[RPBE + transition-state theory with r2SCAN vibrations] PdAl [No. 198], Pd(i) (remark: the same calculation in r2SCAN missed its lab check on diffusion in compounds): log10(D_defect / cm² s⁻¹) at 300 °C = -8.0
[PBEsol + transition-state theory with r2SCAN vibrations] Rh adatom on CsCl-structured RhAl(211) with mixed Al–Rh termination, ideal truncation of the bulk crystal (remark: the same calculation in r2SCAN missed its lab check on pure metals' adatoms; this ideal face wouldn't be stable in equilibrium): lg D_defect (D in cm²/s, 300 °C, along [01-1]) = -18.8, log₁₀ δD (surface mass transport, cm³/s, 100 °C, along [01-1], stoichiometric) = -52.0, log₁₀ δD (surface mass transport, cm³/s, 300 °C, along [01-1], stoichiometric) = -36.8, log₁₀ δD (surface mass transport, cm³/s, 400 °C, along [01-1], stoichiometric) = -32.6
[r2SCAN + transition-state theory with r2SCAN vibrations] atomic Al adsorbed on an L1_2 Al3Li(110) slab ending in a mixed Al–Li layer, surface atoms displaced to the lowest-energy structure found in the as-cut cell (remark: this method missed its lab check on pure metals' adatoms; its lowest form is Al on Li's site plus Li adatom; this form of the face wouldn't be stable in equilibrium): lg D_defect (D in cm²/s, 300 °C, along [001]) = -4.7, log₁₀ δD (surface mass transport, cm³/s, 100 °C, along [001], stoichiometric) = -19.2, log₁₀ δD (surface mass transport, cm³/s, 300 °C, along [001], stoichiometric) = -16.0, log₁₀ δD (surface mass transport, cm³/s, 400 °C, along [001], stoichiometric) = -15.1
[RPBE + transition-state theory with r2SCAN vibrations] Cu2Al3 [No. 164], Va(Al) (remark: the same calculation in r2SCAN missed its lab check on diffusion in compounds; its lowest form is Cu vacancy plus Cu on Al's site): log10 D_d ∥ c (defect diffusivity in cm²/s, T = 300 °C) = -9.1
[r2SCAN + transition-state theory with r2SCAN vibrations] Si adatom on (100)-oriented B20 RhSi with a mixed Rh/Si outermost layer, unreconstructed surface, lowest-energy termination (remark: this method missed its lab check on pure metals' adatoms): log10 of the defect diffusion coefficient in cm²/s at 300 °C along the faster of two orthogonal surface directions = -6.3, log₁₀ of the surface diffusion parameter δD_s (cm³/s) for mass transport on a stoichiometric crystal at 100 °C, along the higher-diffusivity of two orthogonal in-plane axes = -31.3, log₁₀ of the surface diffusion parameter δD_s (cm³/s) for mass transport on a stoichiometric crystal at 300 °C, along the higher-diffusivity of two orthogonal in-plane axes = -23.5, log₁₀ of the surface diffusion parameter δD_s (cm³/s) for mass transport on a stoichiometric crystal at 400 °C, along the higher-diffusivity of two orthogonal in-plane axes = -21.3
[r2SCAN + transition-state theory with r2SCAN vibrations] Si adatom on the MnP-type NiSi(011) surface with Si termination, unreconstructed surface, lowest-energy termination (remark: this method missed its lab check on pure metals' adatoms): log10 D_defect (cm²/s) at 300 °C, ⊥ [100] = -5.2, lg(δD) for surface mass transport, δD in cm³/s, T = 100 °C, across [100], stoichiometric crystal = -15.4, lg(δD) for surface mass transport, δD in cm³/s, T = 300 °C, across [100], stoichiometric crystal = -13.4, lg(δD) for surface mass transport, δD in cm³/s, T = 400 °C, across [100], stoichiometric crystal = -12.9
[r2SCAN + transition-state theory with r2SCAN vibrations] Hf_ad on Al-terminated D0_22-Al3Hf(112), surface atoms displaced to the lowest-energy structure found in the as-cut cell (remark: this method missed its lab check on pure metals' adatoms; its lowest form is Hf on Al's site plus Al adatom; a lower path may exist; no saddle was resolved above the path's highest minimum; the saddle point is unconfirmed; uses lower magnetic states in which it wasn't relaxed): lg D_defect (D in cm²/s, 300 °C, along [11-1]) = -17.7, log₁₀ δD (surface mass transport, cm³/s, 100 °C, along [11-1], stoichiometric) = -55.3, log₁₀ δD (surface mass transport, cm³/s, 300 °C, along [11-1], stoichiometric) = -39.2, log₁₀ δD (surface mass transport, cm³/s, 400 °C, along [11-1], stoichiometric) = -34.7
[r2SCAN + transition-state theory with r2SCAN vibrations] Al3Zr [I4/mmm], Al-Zr divacancy, D023 structure (remark: this method missed its lab check on diffusion in compounds; a lower path may exist): log10 of the defect diffusivity in the basal plane in cm²/s at 300 °C = -20.7
[r2SCAN + transition-state theory with r2SCAN vibrations] lutetium monosilicide [No. 63], Lu on Si's site paired with one Si vacancy (remark: this method missed its lab check on diffusion in compounds): lg D of the migrating defect in the [100] direction (a axis), D in cm² s⁻¹, 300 °C = -31.3
[RPBE + transition-state theory with r2SCAN vibrations] the Ru adatom on Ru/Si-terminated Pnma Ru2Si(010), ideal cut (remark: the same calculation in r2SCAN missed its lab check on pure metals' adatoms; its lowest form is Ru on Si's site plus Si adatom; this ideal face wouldn't be stable in equilibrium): log10 D_defect (cm²/s) at 300 °C, ⊥ [100] = -8.9, lg(δD) for surface mass transport, δD in cm³/s, T = 100 °C, across [100], stoichiometric crystal = -37.0, lg(δD) for surface mass transport, δD in cm³/s, T = 300 °C, across [100], stoichiometric crystal = -27.0, lg(δD) for surface mass transport, δD in cm³/s, T = 400 °C, across [100], stoichiometric crystal = -24.3
[RPBE + transition-state theory with r2SCAN vibrations] missing aluminum atom on the C2/m CuAl(20-1) surface terminated by a mixed aluminum–copper layer, outermost atoms shifted to the lowest minimum found at (1×1) periodicity, cell choice β = 125° (remark: the same calculation in r2SCAN missed its lab check on pure metals' adatoms; its lowest form is Cu vacancy plus Cu on Al's site; this form of the face wouldn't be stable in equilibrium): log10 D_defect (cm²/s) at 300 °C, ⊥ [0-10] = -8.8, lg(δD) for surface mass transport, δD in cm³/s, T = 100 °C, across [0-10], stoichiometric crystal = -25.5, lg(δD) for surface mass transport, δD in cm³/s, T = 300 °C, across [0-10], stoichiometric crystal = -19.3, lg(δD) for surface mass transport, δD in cm³/s, T = 400 °C, across [0-10], stoichiometric crystal = -17.6
[RPBE + transition-state theory with r2SCAN vibrations] Mo vacancy on Mo/Si-terminated A15 Mo3Si(211), unreconstructed surface, lowest-energy termination (remark: the same calculation in r2SCAN missed its lab check on pure metals' adatoms; this ideal face wouldn't be stable in equilibrium): log10 D_defect (cm²/s) at 300 °C, ⊥ [01-1] = -17.0, lg(δD) for surface mass transport, δD in cm³/s, T = 100 °C, across [01-1], stoichiometric crystal = -40.1, lg(δD) for surface mass transport, δD in cm³/s, T = 300 °C, across [01-1], stoichiometric crystal = -29.3, lg(δD) for surface mass transport, δD in cm³/s, T = 400 °C, across [01-1], stoichiometric crystal = -26.2
[PBEsol + transition-state theory with r2SCAN vibrations] niobium trialuminide [No. 139], Va(Al), Al3Ti-type structure (remark: the same calculation in r2SCAN missed its lab check on diffusion in compounds): log10 D_d ∥ c (defect diffusivity in cm²/s, T = 300 °C) = -11.8
[PBEsol + transition-state theory with r2SCAN vibrations] TiSi2 [Fddd], interstitial Si, with a the shortest axis and c the longest (remark: the same calculation in r2SCAN missed its lab check on diffusion in compounds): lg D of the migrating defect in the [010] direction (b axis), D in cm² s⁻¹, 300 °C = -5.5
[PBEsol + transition-state theory with r2SCAN vibrations] lanthanum disilicide [No. 141], La on Si's site paired with one Si vacancy (remark: the same calculation in r2SCAN missed its lab check on diffusion in compounds): log10 of the defect diffusivity in the basal plane in cm²/s at 300 °C = -23.8
[PBEsol + transition-state theory with r2SCAN vibrations] Pd2Si [P-62m], Si on Pd's site paired with one Pd vacancy (remark: the same calculation in r2SCAN missed its lab check on diffusion in compounds; its lowest form is 2 × Pd vacancy plus Si interstitial; the vibrations may not be converged with the k-points; a lower path may exist; the crystal distorts easily, so it may depend on the cell; may be far off, as the crystal is nearly unstable): log10 of the defect diffusivity in the basal plane in cm²/s at 300 °C = -12.3
[PBEsol + transition-state theory with r2SCAN vibrations] Al3Lu [No. 221], Al-Lu divacancy (remark: the same calculation in r2SCAN missed its lab check on diffusion in compounds; a lower path may exist): log10(D_defect / cm² s⁻¹) at 300 °C = -18.0
[RPBE + transition-state theory with r2SCAN vibrations] pentatungsten trisilicide [No. 140], W(i) (remark: the same calculation in r2SCAN missed its lab check on diffusion in compounds; its lowest form is W on Si's site plus Si interstitial; a lower path may exist): log10 D_d ∥ c (defect diffusivity in cm²/s, T = 300 °C) = -21.8
[r2SCAN + transition-state theory with r2SCAN vibrations] Zr adatom on CrB-structured ZrSi(111) with mixed Si–Zr termination, unreconstructed surface, lowest-energy termination (remark: this method missed its lab check on pure metals' adatoms; uses lower magnetic states in which it wasn't relaxed; the path runs obliquely to this direction): lg D_defect (D in cm²/s, 300 °C, along [1-10]) = -9.0, log₁₀ δD (surface mass transport, cm³/s, 100 °C, along [1-10], stoichiometric) = -57.4, log₁₀ δD (surface mass transport, cm³/s, 300 °C, along [1-10], stoichiometric) = -40.8, log₁₀ δD (surface mass transport, cm³/s, 400 °C, along [1-10], stoichiometric) = -36.2
[PBEsol + transition-state theory with r2SCAN vibrations] the Al vacancy on Al-terminated D022 Al3Ta(101), ideal cut, lowest-energy termination (remark: the same calculation in r2SCAN missed its lab check on pure metals' adatoms; this ideal face wouldn't be stable in equilibrium): log10 D_defect (cm²/s) at 300 °C, ⊥ [010] = -10.4, lg(δD) for surface mass transport, δD in cm³/s, T = 100 °C, across [010], stoichiometric crystal = -28.7, lg(δD) for surface mass transport, δD in cm³/s, T = 300 °C, across [010], stoichiometric crystal = -22.2, lg(δD) for surface mass transport, δD in cm³/s, T = 400 °C, across [010], stoichiometric crystal = -20.4
[PBEsol + transition-state theory with r2SCAN vibrations] the Si vacancy on Si/Ta-terminated C40 TaSi2(11-20), ideal cut, lowest-energy termination (remark: the same calculation in r2SCAN missed its lab check on pure metals' adatoms; its lowest form is Si vacancy plus Si on Ta's site plus Ta on Si's site; this ideal face wouldn't be stable in equilibrium): lg D_defect (D in cm²/s, 300 °C, along [001]) = -18.3, log₁₀ δD (surface mass transport, cm³/s, 100 °C, along [001], stoichiometric) = -53.2, log₁₀ δD (surface mass transport, cm³/s, 300 °C, along [001], stoichiometric) = -37.5, log₁₀ δD (surface mass transport, cm³/s, 400 °C, along [001], stoichiometric) = -33.1
[r2SCAN + transition-state theory with r2SCAN vibrations] single aluminum atom adsorbed on the Ca-terminated (100) facet of Al2Ca in the C15 phase, unreconstructed surface, lowest-energy termination (remark: this method missed its lab check on pure metals' adatoms; uses lower magnetic states in which it wasn't relaxed; this ideal face wouldn't be stable in equilibrium): base-10 logarithm of the defect's surface diffusion coefficient in cm²/s along the slower of two perpendicular axes at 300 °C = -9.3, log₁₀(δD_s in cm³/s) at 100 °C (slower of two orthogonal surface directions, stoichiometric crystal) = -25.7, log₁₀(δD_s in cm³/s) at 300 °C (slower of two orthogonal surface directions, stoichiometric crystal) = -20.1, log₁₀(δD_s in cm³/s) at 400 °C (slower of two orthogonal surface directions, stoichiometric crystal) = -18.5
[RPBE + transition-state theory with r2SCAN vibrations] AuAl [No. 11], Va(Au), β = 92° (remark: the same calculation in r2SCAN missed its lab check on diffusion in compounds; a lower path may exist; the path runs obliquely to this direction): log10 of the defect diffusion coefficient D_d in cm²/s at 300 °C across (100) = -10.5
[PBEsol + transition-state theory with r2SCAN vibrations] the Al vacancy on fcc Al(110), ideal cut (remark: the same calculation in r2SCAN missed its lab check on pure metals' adatoms; this ideal face wouldn't be stable in equilibrium): lg D_defect (D in cm²/s, 300 °C, along [-110]) = -6.4
[RPBE + transition-state theory with r2SCAN vibrations] iridium vacancy on the (331) face of fcc iridium, ideal truncation of the bulk crystal (remark: the same calculation in r2SCAN missed its lab check on pure metals' adatoms): log10 D_defect (cm²/s) at 300 °C, ⊥ [-110] = -18.1, log₁₀(δD_s,⊥ / cm³ s⁻¹) at 100 °C, perpendicular to [-110] = -45.0, log₁₀(δD_s,⊥ / cm³ s⁻¹) at 300 °C, perpendicular to [-110] = -32.2, log₁₀(δD_s,⊥ / cm³ s⁻¹) at 400 °C, perpendicular to [-110] = -28.6
[RPBE + transition-state theory with r2SCAN vibrations] Si adatom on CsCl-structured RuSi(211) with mixed Ru–Si termination, ideal truncation of the bulk crystal (remark: the same calculation in r2SCAN missed its lab check on pure metals' adatoms; this ideal face wouldn't be stable in equilibrium): lg D_defect (D in cm²/s, 300 °C, along [01-1]) = -12.5
[RPBE + transition-state theory with r2SCAN vibrations] yttrium monosilicide [No. 63], Si(i) (remark: the same calculation in r2SCAN missed its lab check on diffusion in compounds; a lower path may exist): lg D of the migrating defect in the [100] direction (a axis), D in cm² s⁻¹, 300 °C = -12.5
[r2SCAN + transition-state theory with r2SCAN vibrations] Pd2Al3 [No. 164], Al on Pd's site paired with one Pd vacancy (remark: this method missed its lab check on diffusion in compounds; a lower path may exist): log10 D_d ∥ c (defect diffusivity in cm²/s, T = 300 °C) = -24.1
[PBEsol + transition-state theory with r2SCAN vibrations] Rh2Si [Pnma], interstitial Rh (remark: the same calculation in r2SCAN missed its lab check on diffusion in compounds): lg D of the migrating defect in the [100] direction (a axis), D in cm² s⁻¹, 300 °C = -6.7
[RPBE + transition-state theory with r2SCAN vibrations] HfSi [Pnma], interstitial Hf (remark: the same calculation in r2SCAN missed its lab check on diffusion in compounds; its lowest form is Hf on Si's site plus Si interstitial; a lower path may exist): log10 D_d ∥ c (defect diffusivity in cm²/s, T = 300 °C) = -18.7
[r2SCAN + transition-state theory with r2SCAN vibrations] Ni vacancy on Al-terminated D513 Ni2Al3(0001), unreconstructed surface, lowest-energy termination (remark: this method missed its lab check on pure metals' adatoms; this ideal face wouldn't be stable in equilibrium): log10 D_defect (cm²/s) at 300 °C = -19.9, log10 of the surface diffusion coefficient for mass transport times layer thickness, δD_s in cm³/s, at 100 °C for the stoichiometric crystal = -44.3, log10 of the surface diffusion coefficient for mass transport times layer thickness, δD_s in cm³/s, at 300 °C for the stoichiometric crystal = -31.7, log10 of the surface diffusion coefficient for mass transport times layer thickness, δD_s in cm³/s, at 400 °C for the stoichiometric crystal = -28.2
[r2SCAN + transition-state theory with r2SCAN vibrations] the Al adatom on Al/Au-terminated fluorite AuAl2(110), ideal cut (remark: this method missed its lab check on pure metals' adatoms; this ideal face wouldn't be stable in equilibrium): log10 D_defect (cm²/s) at 300 °C, ⊥ [-110] = -12.8